Simulation summary

unsupported (001) nanosheet comprising 6 cationic layers of m-ZrO2 (P21/c), 2×1 supercell, non-passivated, 1 Nb_Zr and 1 N_O in each 54 Å² cell, dopants placed in the interior (middle) layers / r²SCAN+rVV10 (remark: not checked against measurements) / mean Nb ECoN: 5.4 / average nearest-neighbor bond length of Nb: 2.023 angstrom / average Bader charge of Nb: 2.72 e / ⟨N_cat⟩ of N: 4 / average nearest-neighbor bond length of N: 2.190 angstrom / average Bader charge of N: -1.55 e